Relaxed structures from a DFT study of Ga on Hf's site near the interface of amorphous HfO2 on amorphous InGa3Zn2O8

They can include metastable forms and reference structures, such as a clean host or a free molecule. Learned potentials proposed many of the starting structures, and made any amorphous part.

A periodic cell (Ga31Hf39In10O160Zn20, charge -1), relaxed in r2SCAN:
260
Lattice="11 0 0 0 11 0 0 0 25.96" pbc="T T T"
Ga 0.918 4.811 0.165
O 0.684 1.289 0.404
Ga 1.821 9.337 0.551
O 4.531 5.717 0.748
O 4.314 10.968 0.665
O 10.287 5.801 0.942
O 0.482 8.082 0.86
O 3.453 8.428 0.906
Zn 4.798 1.861 1.001
In 9.795 2.411 1.129
O 7.727 9.913 1.261
Zn 7.318 0.796 1.666
O 1.846 5.484 1.664
O 7.2 5.828 1.692
Zn 7.092 7.944 1.748
In 9.813 9.766 1.799
O 1.098 10.342 1.964
Ga 1.45 1.259 2.147
O 6.247 2.607 2.139
Zn 5.719 4.553 2.051
Ga 4.523 9.747 2.084
O 3.196 2.003 2.203
Ga 0.527 6.75 2.26
O 9.022 7.747 2.344
O 0.625 2.999 2.405
O 9.364 0.812 2.474
Ga 8.909 5.6 2.525
In 3.491 6.74 2.452
O 8.943 3.707 2.583
Zn 2.648 3.817 2.713
O 5.25 8.055 2.854
O 5.808 0.036 2.961
O 1.742 7.821 3.151
O 4.253 4.886 3.386
O 3.39 10.131 3.502
Zn 7.562 2.848 3.615
O 10.609 5.788 3.558
Zn 4.089 0.98 3.725
Ga 1.54 9.627 3.739
Ga 0.164 4.054 3.884
O 10.323 9.61 3.973
O 1.199 0.732 4.082
O 8.191 6.03 4.292
In 10.102 0.764 4.499
In 9.064 7.937 4.49
Ga 6.768 10.64 4.458
O 1.902 4.262 4.572
Ga 5.447 7.877 4.714
O 7.106 8.876 4.706
O 8.033 0.969 4.928
O 3.48 6.891 4.896
O 10.263 2.946 5.043
O 6.623 3.544 5.103
Ga 3.468 5.043 5.169
O 3.693 1.978 5.263
Ga 7.22 5.183 5.549
O 1.622 9.288 5.598
O 5.902 6.432 5.721
O 5.859 0.253 5.942
In 1.905 1.272 6.019
Zn 5.066 2.913 6.168
Ga 2.764 8.007 6.153
O 4.577 8.693 6.347
O 9.733 7.905 6.46
O 10.816 0.325 6.555
Ga 7.442 1.123 6.75
Zn 0.02 9.315 6.693
Ga 10.442 3.41 6.808
O 4.074 4.531 6.852
Ga 4.735 10.394 7.091
O 1.054 2.663 7.325
O 7.93 5.207 7.279
O 10.528 5.154 7.315
O 3.023 0.024 7.386
Zn 5.655 7.228 7.418
O 6.303 2.332 7.57
O 9.078 2.328 7.56
Ga 9.105 6.636 7.635
O 2.024 7.441 7.736
O 8.3 10.763 7.756
Ga 9.909 0.637 8.194
O 7.39 7.669 8.236
Zn 0.911 5.892 8.319
O 5.771 10.448 8.588
In 7.684 3.622 8.673
O 0.384 9.836 8.667
Ga 4.196 4.685 8.793
Ga 7.416 9.449 8.847
O 4.529 6.669 8.884
Ga 2.19 10.358 8.901
Zn 1.758 2.692 9.037
Zn 5.446 1.54 9.173
O 3.76 2.892 9.171
O 10.192 6.93 9.218
Ga 2.834 7.405 9.483
O 6.004 4.646 9.594
O 2.354 5.49 9.636
O 3.45 9.195 9.581
O 1.943 0.801 9.968
O 9.881 1.024 10.019
Ga 10.701 8.726 10.034
O 7.15 2.082 10.078
O 8.917 9.359 10.118
In 6.296 6.669 10.207
O 8.847 4.198 10.441
O 6.376 8.873 10.479
O 1.32 7.87 10.631
Ga 9.536 5.909 10.69
Ga 4.815 9.916 10.722
O 4.816 0.737 10.787
O 1.11 3.174 10.765
Ga 8.288 0.98 11.013
Zn 0.465 0.502 11.121
In 3.295 2.033 11.234
O 8.125 6.9 11.176
Zn 7.161 3.523 11.529
Ga 1.809 4.82 11.468
O 3.521 4.064 11.729
O 10.948 5.372 11.713
Ga 7.91 8.86 11.672
O 5.006 6.749 11.849
O 0.057 9.645 11.86
In 10.221 3.219 12.05
O 7.656 10.729 12.194
O 4.427 9.427 12.428
O 8.293 2.162 12.495
Ga 1.105 8.082 12.533
Ga 4.681 5.144 12.568
O 10.925 1.355 12.771
O 2.775 0.983 12.947
O 2.073 6.375 12.882
O 6.226 4.239 12.961
Zn 5.621 8.113 13.195
O 1.235 3.768 13.327
O 7.522 8.284 13.343
O 10.542 7.435 13.432
Zn 10.359 10.497 13.448
Zn 3.388 10.255 13.729
O 9.651 4.267 13.836
Hf 0.223 5.556 13.932
Hf 7.359 0.871 14.08
Hf 1.494 1.954 14.117
O 2.022 8.683 14.116
O 4.299 5.334 14.418
Zn 8.88 7.527 14.486
O 5.651 2.096 14.66
O 8.913 10.759 14.692
Hf 3.121 7.006 14.785
O 0.607 0 14.972
Hf 5.766 4.091 15.04
O 4.867 8.043 14.98
O 8.355 2.204 15.334
O 6.082 10.684 15.252
O 1.632 5.703 15.441
O 2.913 2.451 15.532
O 7.348 5.127 15.64
O 3.258 10.635 15.622
O 0.224 2.418 15.69
O 10.068 5.94 15.684
Hf 9.145 4.096 15.871
Hf 9.914 0.947 16.065
Hf 4.567 1.069 16.115
O 7.935 8.035 16.059
Hf 1.398 9.577 16.26
Hf 6.147 8.935 16.415
O 2.641 7.779 16.634
O 10.962 8.085 16.697
O 5.358 3.931 16.982
Hf 1.78 3.031 17.186
O 10.928 4.15 17.209
Hf 0.635 6.214 17.178
O 10.439 10.435 17.273
O 5.449 7.228 17.51
O 5.938 1.237 17.601
Hf 9.131 8.513 17.706
O 8.392 4.248 17.774
Hf 6.87 5.714 17.798
O 7.597 9.853 17.829
O 9.466 1.757 17.884
O 3.5 1.936 17.921
O 4.991 9.732 17.973
O 2.168 10.06 17.987
O 2.16 4.858 18.067
Hf 3.657 8.133 18.438
O 1.049 1.716 18.496
O 8.232 6.955 18.532
Hf 5.301 2.882 18.775
Hf 9.98 3.602 18.972
O 10.658 5.813 19.047
O 1.59 7.523 19.012
Hf 10.136 0.258 19.192
Hf 6.459 10.973 19.218
Hf 2.731 0.513 19.336
O 6.023 4.853 19.375
O 10.193 9.047 19.393
O 3.802 6.517 19.696
O 6.941 2.15 19.787
O 4.686 0.929 20.004
Hf 1.714 5.626 19.966
O 3.278 9.446 20.121
O 8.355 10.857 20.169
O 0.718 3.844 20.325
O 0.845 10.91 20.307
O 9.894 1.98 20.417
O 4.247 3.429 20.438
O 8.88 4.499 20.405
Hf 0.944 8.829 20.519
Ga 9.573 6.24 20.712
O 6.189 9.643 20.841
O 2.447 1.634 21.122
Hf 4.752 5.329 21.124
Hf 7.623 3.197 21.342
O 0.353 6.811 21.305
O 8.295 7.517 21.281
Hf 0.589 2.159 21.48
O 2.647 5.561 21.749
Hf 8.191 9.498 21.698
Hf 4.432 9.015 21.839
O 10.359 9.407 21.927
Hf 4.266 1.992 21.996
O 6.644 4.856 21.967
O 5.342 7.137 21.994
O 2.314 8.409 22.14
O 4.318 10.928 22.521
O 6.258 2.106 22.553
O 9.16 5.627 22.671
O 4.256 3.943 22.893
Hf 7.273 6.624 22.928
O 8.743 2.661 22.964
O 0.547 3.352 23.11
Hf 1.647 6.757 23.069
O 0.48 0.861 23.233
O 7.13 8.675 23.335
O 8.707 10.622 23.434
Hf 10.694 10.097 23.738
Hf 9.764 4.186 23.848
O 3.238 1.663 24.023
O 0.384 8.173 24.011
O 4.287 8.873 24.001
Hf 7.141 2.177 24.448
O 3.106 6.306 24.412
O 0.326 5.736 24.513
O 5.808 5.92 24.464
Hf 3.994 10.81 24.553
O 6.156 0.252 24.722
Hf 1.342 2.089 24.668
Hf 4.173 4.438 24.763
O 8.372 6.847 24.812
O 8.074 3.955 25.014
O 1.976 10.288 24.965
Hf 7.533 9.817 25.061
Hf 4.627 7.405 25.345
O 5.455 2.972 25.418
Hf 10.201 7.301 25.39
O 10.741 3.436 25.549
O 2.373 3.763 25.473
O 9.644 9.41 25.504
Zn 7.269 5.507 25.778
O 8.281 1.331 25.915
O 6.257 8.367 25.946

A periodic cell (Ga31Hf39In10O160Zn20, charge -1), relaxed in r2SCAN:
260
Lattice="11 0 0 0 11 0 0 0 25.96" pbc="T T T"
Ga 0.894 4.871 0.173
O 0.724 1.262 0.349
O 5.794 8.829 0.312
Ga 1.736 9.282 0.449
O 4.153 0.049 0.615
O 0.548 7.888 0.639
O 4.492 5.7 0.683
O 10.134 5.731 0.821
O 3.317 8.364 0.863
Zn 4.766 1.874 0.987
In 9.74 2.402 1.106
O 7.834 9.797 1.361
Zn 7.161 7.892 1.579
Zn 7.346 0.723 1.684
O 1.748 5.476 1.707
O 7.215 5.876 1.714
Ga 4.635 9.641 1.841
In 9.88 9.777 1.858
O 1.036 10.271 1.908
Zn 5.696 4.611 2.02
Ga 1.442 1.227 2.099
O 6.152 2.657 2.117
O 3.158 2.016 2.186
Ga 0.314 6.828 2.244
O 0.56 2.917 2.377
O 9.453 7.703 2.435
O 9.354 0.814 2.459
Ga 8.898 5.492 2.547
In 3.357 6.763 2.461
O 8.836 3.627 2.56
Zn 2.644 3.824 2.659
O 5.168 7.945 2.84
O 5.857 0.006 2.87
O 1.598 7.826 3.146
O 4.215 4.908 3.344
O 3.453 10.073 3.308
O 10.597 5.627 3.506
Zn 4.085 0.904 3.616
Zn 7.453 2.789 3.589
Ga 1.644 9.635 3.687
Ga 0.219 3.968 3.875
O 1.227 0.669 4.03
O 10.222 9.683 4.113
O 8.184 6.031 4.286
Ga 6.766 10.6 4.407
In 10.096 0.786 4.487
In 9.052 7.939 4.504
O 1.942 4.113 4.577
O 7.084 8.829 4.646
Ga 5.433 7.829 4.653
O 8.005 0.959 4.902
O 3.372 6.834 4.89
O 10.279 2.9 5.041
O 6.595 3.53 5.099
Ga 3.469 5.001 5.143
O 3.755 1.83 5.228
Ga 7.201 5.167 5.526
O 1.678 9.321 5.565
O 5.849 6.388 5.688
O 5.895 0.151 5.941
In 1.932 1.24 5.979
Zn 5.061 2.848 6.137
Ga 2.738 7.978 6.144
O 4.559 8.644 6.32
O 9.752 7.868 6.465
Zn 10.995 9.342 6.548
O 10.843 0.338 6.555
Ga 7.446 1.054 6.729
Ga 10.465 3.353 6.804
O 4.072 4.463 6.83
Ga 4.731 10.341 7.077
O 1.105 2.653 7.295
O 10.527 5.102 7.308
O 7.921 5.172 7.257
O 3.039 0.009 7.395
Zn 5.645 7.209 7.381
O 6.311 2.268 7.552
O 9.102 2.283 7.57
Ga 9.123 6.578 7.609
O 2.01 7.41 7.73
O 8.317 10.717 7.76
Ga 9.935 0.58 8.204
O 7.383 7.623 8.223
Zn 0.917 5.851 8.291
In 7.695 3.567 8.643
O 0.367 9.817 8.637
O 5.76 10.374 8.595
Ga 4.217 4.637 8.757
Ga 7.433 9.399 8.84
O 4.534 6.622 8.863
Ga 2.177 10.321 8.877
Zn 1.761 2.64 9.022
Zn 5.451 1.504 9.161
O 3.768 2.855 9.164
O 10.191 6.878 9.206
Ga 2.836 7.366 9.459
O 6.021 4.597 9.577
O 2.351 5.458 9.625
O 3.44 9.154 9.564
O 1.939 0.755 9.967
O 9.895 0.982 10.034
Ga 10.706 8.679 9.985
O 7.164 2.027 10.072
O 8.935 9.308 10.119
In 6.318 6.63 10.166
O 8.857 4.146 10.43
O 6.416 8.828 10.481
O 1.31 7.843 10.61
Ga 9.542 5.859 10.674
Ga 4.847 9.875 10.652
O 4.823 0.697 10.776
O 1.123 3.132 10.76
Ga 8.3 0.929 11.016
Zn 0.475 0.447 11.139
In 3.295 1.992 11.212
O 8.133 6.846 11.181
Ga 1.826 4.788 11.435
Zn 7.181 3.476 11.502
O 3.53 4.019 11.719
O 10.951 5.317 11.706
Ga 7.946 8.799 11.684
O 5.056 6.688 11.839
O 0.063 9.618 11.884
In 10.234 3.166 12.046
O 7.707 10.676 12.222
O 4.484 9.37 12.37
O 8.309 2.118 12.5
Ga 4.723 5.075 12.533
Ga 1.102 8.056 12.504
O 10.939 1.306 12.804
O 2.091 6.339 12.838
O 2.771 0.962 12.939
O 6.254 4.163 12.957
Zn 5.666 8.063 13.17
O 1.256 3.729 13.327
O 10.56 7.402 13.418
O 7.569 8.234 13.372
Zn 10.351 10.452 13.478
Zn 3.455 10.247 13.622
O 9.68 4.214 13.863
Hf 0.229 5.525 13.898
Hf 7.391 0.833 14.092
Hf 1.502 1.94 14.125
O 2.075 8.649 14.066
O 4.324 5.268 14.389
Zn 8.888 7.433 14.533
O 5.681 2.059 14.698
Hf 3.159 6.937 14.708
O 8.922 10.725 14.75
Hf 5.803 4.055 15.032
O 4.89 7.978 14.95
O 0.561 10.941 15.07
O 6.107 10.648 15.247
O 8.39 2.171 15.365
O 1.65 5.677 15.385
O 2.928 2.414 15.54
O 3.32 10.59 15.518
O 7.38 5.087 15.63
O 0.241 2.382 15.71
O 10.08 5.958 15.661
Hf 9.196 4.074 15.899
Hf 9.91 0.93 16.122
Hf 4.584 1.029 16.127
O 7.917 7.92 16.133
Hf 1.565 9.516 16.131
Hf 6.131 8.904 16.409
O 2.669 7.7 16.587
O 10.984 8.178 16.65
O 5.407 3.961 17.001
Hf 0.701 6.279 17.108
Hf 1.785 3.044 17.188
O 10.953 4.176 17.183
O 5.434 7.225 17.53
O 10.133 10.457 17.494
O 5.962 1.234 17.603
Hf 9.129 8.579 17.679
O 8.419 4.341 17.811
Hf 6.831 5.696 17.783
O 7.493 9.782 17.841
O 3.509 1.932 17.915
O 9.513 1.925 17.899
O 4.934 9.752 17.905
O 2.183 10.1 17.875
O 2.178 4.889 18.023
Hf 3.648 8.123 18.427
O 1.051 1.73 18.508
O 8.193 6.949 18.631
Hf 5.309 2.867 18.783
O 10.695 5.848 18.919
Hf 10.002 3.778 19.018
O 1.612 7.557 18.956
Hf 10.092 0.492 19.247
Hf 6.438 10.954 19.227
Hf 2.703 0.503 19.31
O 6.046 4.833 19.395
O 10.092 8.513 19.488
O 3.792 6.502 19.68
O 6.964 2.164 19.793
Hf 1.724 5.681 19.947
O 4.682 0.931 19.984
Ga 9.427 6.668 20.131
O 3.272 9.459 20.076
O 8.39 10.83 20.134
O 0.791 10.828 20.159
O 0.775 3.889 20.262
O 4.228 3.423 20.43
O 9.844 2.155 20.491
O 8.97 4.723 20.55
Hf 0.895 8.788 20.539
O 6.199 9.65 20.852
O 2.408 1.611 21.118
Hf 4.709 5.308 21.135
Hf 7.659 3.285 21.312
O 0.366 6.789 21.266
O 8.325 7.518 21.414
Hf 0.603 2.298 21.521
O 2.644 5.562 21.734
Hf 4.38 9.055 21.817
Hf 8.216 9.54 21.764
O 10.345 9.515 21.876
Hf 4.263 2.006 22.003
O 6.653 4.913 21.973
O 5.265 7.161 21.954
O 2.278 8.434 22.117
O 6.274 2.151 22.523
O 4.322 10.954 22.486
O 4.273 3.987 22.899
Hf 7.109 6.713 22.867
O 8.705 2.837 22.99
Hf 1.591 6.752 23.048
O 0.543 3.465 23.11
O 0.457 0.95 23.202
O 7.109 8.697 23.405
O 8.719 10.614 23.477
O 8.887 6.056 23.782
Hf 10.773 10.127 23.754
O 0.232 8.137 23.869
O 4.269 8.877 23.949
O 3.236 1.663 23.991
Hf 9.737 4.249 24.004
O 3.13 6.353 24.367
Hf 7.095 2.16 24.469
O 0.376 5.729 24.507
O 5.907 6.068 24.52
Hf 4.021 10.811 24.543
O 6.148 0.236 24.717
Hf 1.354 2.12 24.658
Hf 4.149 4.484 24.802
O 1.9 10.225 24.846
O 8.102 3.866 25.23
Hf 7.625 9.777 25.165
Hf 10.053 7.311 25.314
O 5.429 2.979 25.369
Hf 4.586 7.457 25.36
O 10.756 3.406 25.545
O 2.372 3.794 25.472
O 9.806 9.565 25.53
Zn 7.429 5.61 25.747
O 8.089 7.632 25.678
O 8.233 1.219 25.918

A periodic cell (Ga31Hf39In10O160Zn20, charge +1), relaxed in r2SCAN:
260
Lattice="11 0 0 0 11 0 0 0 25.96" pbc="T T T"
Ga 0.898 4.787 0.218
O 0.77 1.209 0.33
O 5.836 8.811 0.312
Ga 1.75 9.232 0.466
O 4.158 0.001 0.61
O 0.581 7.815 0.602
O 4.514 5.648 0.716
O 10.14 5.668 0.802
O 3.34 8.329 0.895
Zn 4.786 1.812 1.035
In 9.73 2.385 1.12
O 7.875 9.749 1.335
Zn 7.224 7.862 1.576
Zn 7.364 0.677 1.7
O 1.768 5.443 1.722
O 7.219 5.86 1.752
In 9.909 9.757 1.846
Ga 4.63 9.626 1.884
O 1.043 10.241 1.893
Ga 1.454 1.209 2.09
O 6.175 2.63 2.127
Zn 5.702 4.58 2.094
O 3.17 1.99 2.194
Ga 0.327 6.796 2.23
O 0.559 2.903 2.342
O 9.347 0.79 2.449
O 9.456 7.672 2.404
In 3.346 6.75 2.546
O 8.831 3.61 2.568
Ga 8.901 5.47 2.592
Zn 2.679 3.795 2.685
O 5.165 7.94 2.859
O 5.863 10.974 2.86
O 1.578 7.824 3.135
O 3.434 10.062 3.321
O 4.219 4.896 3.382
O 10.609 5.607 3.499
Zn 7.468 2.756 3.62
Zn 4.063 0.877 3.653
Ga 1.608 9.629 3.702
Ga 0.231 3.943 3.86
O 1.225 0.672 4.013
O 10.265 9.673 4.065
O 8.203 6.043 4.309
Ga 6.778 10.612 4.409
In 10.1 0.776 4.486
In 9.098 7.941 4.497
O 1.943 4.063 4.582
O 7.131 8.847 4.63
Ga 5.489 7.867 4.66
O 8.008 0.981 4.887
O 3.305 6.801 4.907
O 10.283 2.894 5.032
O 6.587 3.552 5.092
O 3.751 1.838 5.238
Ga 3.443 4.985 5.178
Ga 7.189 5.185 5.531
O 1.67 9.326 5.571
O 5.836 6.407 5.683
O 5.898 0.17 5.926
In 1.917 1.264 5.977
Zn 5.059 2.863 6.138
Ga 2.737 7.986 6.145
O 4.562 8.661 6.292
O 10.836 0.346 6.538
O 9.754 7.897 6.466
Zn 0.02 9.348 6.602
Ga 7.445 1.087 6.724
Ga 10.463 3.378 6.792
O 4.073 4.471 6.853
Ga 4.721 10.364 7.057
O 1.088 2.661 7.304
O 10.517 5.126 7.305
O 7.902 5.212 7.263
O 3.031 0.029 7.387
Zn 5.634 7.225 7.381
O 6.307 2.296 7.548
O 9.091 2.311 7.549
Ga 9.117 6.607 7.604
O 2 7.451 7.742
O 8.313 10.749 7.75
Ga 9.932 0.615 8.19
O 7.365 7.66 8.233
Zn 0.907 5.885 8.284
In 7.697 3.602 8.631
O 0.369 9.872 8.643
O 5.748 10.416 8.576
Ga 4.226 4.668 8.775
Ga 7.416 9.444 8.828
O 4.529 6.644 8.869
Ga 2.184 10.362 8.885
Zn 1.763 2.676 9.024
Zn 5.455 1.512 9.152
O 3.77 2.891 9.186
O 10.184 6.925 9.195
Ga 2.825 7.401 9.467
O 6.034 4.632 9.615
O 2.336 5.502 9.633
O 3.439 9.184 9.57
O 1.963 0.796 9.982
O 9.89 1.035 10.019
Ga 10.699 8.723 9.975
O 7.16 2.074 10.057
O 8.932 9.358 10.11
In 6.322 6.684 10.165
O 8.857 4.206 10.427
O 6.398 8.888 10.487
O 1.292 7.9 10.619
Ga 9.537 5.924 10.668
Ga 4.819 9.913 10.672
O 4.843 0.733 10.795
O 1.096 3.174 10.753
Ga 8.3 0.995 11.003
Zn 0.468 0.534 11.12
In 3.32 2.039 11.213
O 8.133 6.908 11.197
Ga 1.808 4.82 11.415
Zn 7.144 3.545 11.454
O 3.517 4.074 11.731
O 10.956 5.398 11.704
Ga 7.936 8.87 11.664
O 5.046 6.748 11.836
O 0.079 9.7 11.897
In 10.201 3.254 12.029
O 7.722 10.746 12.216
O 4.41 9.415 12.387
O 8.285 2.193 12.492
Ga 4.709 5.138 12.529
Ga 1.101 8.143 12.511
O 10.928 1.405 12.793
O 6.256 4.232 12.945
O 2.098 6.445 12.863
O 2.785 1.061 12.973
Zn 5.639 8.134 13.146
O 1.259 3.825 13.309
O 10.553 7.473 13.437
O 7.527 8.335 13.353
Zn 10.353 10.559 13.446
Zn 3.413 10.325 13.65
O 9.664 4.327 13.851
Hf 0.247 5.597 13.888
Hf 7.403 0.911 14.064
Hf 1.482 2.031 14.109
O 2.037 8.741 14.118
O 4.36 5.339 14.404
Zn 8.877 7.547 14.442
O 5.676 2.121 14.677
Hf 3.182 7.021 14.688
O 8.946 10.813 14.723
Hf 5.853 4.113 14.986
O 4.909 8.053 14.959
O 0.626 0.128 15.056
O 6.118 10.709 15.257
O 8.382 2.263 15.35
O 1.716 5.715 15.378
O 2.899 2.441 15.555
O 7.419 5.143 15.641
O 3.329 10.626 15.581
O 0.174 2.61 15.707
O 10.191 5.975 15.711
Hf 9.258 4.154 15.9
Hf 9.922 1.037 16.076
Hf 4.601 1.082 16.102
O 7.936 7.97 16.073
Hf 1.522 9.625 16.145
Hf 6.157 8.955 16.384
O 2.684 7.736 16.593
O 0.045 8.182 16.638
O 5.479 4.013 17.008
Hf 0.849 6.351 17.059
Hf 1.798 3.054 17.195
O 10.245 10.477 17.285
O 10.994 4.295 17.385
O 5.476 7.229 17.533
O 5.944 1.248 17.609
Hf 9.177 8.621 17.584
Hf 6.804 5.652 17.729
O 8.461 4.351 17.829
O 7.566 9.838 17.82
O 9.465 1.833 17.925
O 3.522 1.976 17.927
O 4.976 9.734 17.945
O 2.172 10.041 17.946
O 2.32 4.876 18.006
O 1.05 1.669 18.415
Hf 3.692 8.119 18.427
O 8.283 6.965 18.583
Hf 5.316 2.886 18.788
O 1.667 7.484 18.94
Hf 9.976 3.562 19.024
O 10.803 5.909 19.086
Hf 10.082 0.266 19.205
Hf 6.428 10.95 19.227
Hf 2.728 0.521 19.295
O 10.146 9.048 19.325
O 6.084 4.857 19.418
O 3.829 6.484 19.749
O 6.95 2.154 19.793
Hf 1.854 5.562 19.881
O 4.687 0.932 19.992
O 3.264 9.441 20.096
O 0.766 3.808 20.208
Ga 8.939 6.381 20.196
O 8.32 10.844 20.196
O 0.836 10.9 20.233
O 4.231 3.442 20.445
Hf 0.911 8.866 20.408
O 9.87 1.99 20.469
O 8.934 4.561 20.53
O 10.893 6.623 20.461
O 6.156 9.596 20.843
O 2.442 1.626 21.086
Hf 4.777 5.286 21.19
Hf 7.599 3.183 21.378
O 8.203 7.482 21.421
Hf 0.595 2.175 21.498
O 2.476 5.521 21.781
Hf 4.393 9.01 21.807
O 10.354 9.371 21.837
Hf 8.203 9.518 21.761
Hf 4.236 1.979 22.029
O 6.702 4.903 21.999
O 5.253 7.111 22.044
O 2.118 8.255 21.986
O 6.241 2.105 22.544
O 4.295 10.898 22.483
O 4.279 4.001 22.924
O 8.691 2.741 23.012
Hf 7.102 6.702 23.03
O 0.498 3.364 23.081
O 0.504 0.845 23.177
Hf 1.73 6.681 23.236
O 7.082 8.699 23.402
O 8.764 10.555 23.45
O 8.949 5.982 23.703
Hf 10.814 10.019 23.723
O 0.226 8.007 23.82
O 3.248 1.616 23.982
Hf 9.752 4.169 24.001
O 4.226 8.794 23.959
Hf 7.103 2.089 24.494
O 0.411 5.632 24.511
O 3.173 6.316 24.469
Hf 4.019 10.744 24.546
Hf 1.355 2.069 24.643
O 5.909 5.983 24.577
O 6.155 0.178 24.691
O 1.9 10.12 24.824
Hf 4.191 4.412 24.873
O 8.116 3.804 25.243
Hf 7.649 9.757 25.163
Hf 10.063 7.23 25.307
O 5.443 2.904 25.387
O 10.764 3.335 25.544
O 2.382 3.741 25.471
Hf 4.633 7.431 25.456
O 9.832 9.473 25.493
O 8.072 7.536 25.587
Zn 7.437 5.5 25.826
O 8.242 1.134 25.906
